Calculated properties

According to DFT (PBEsol), CeFe6Ga6 (space group Immm) has a log10 of the Kondo temperature in K of 3.6, a share of the time for which Ce's 4f shell is empty, in the Kondo model of 37 %, a depth of Ce's 4f level below the Fermi level, without mixing of 1.1 eV and a mean strength of the 4f shell's mixing over the 3 eV below the Fermi level of 160 meV.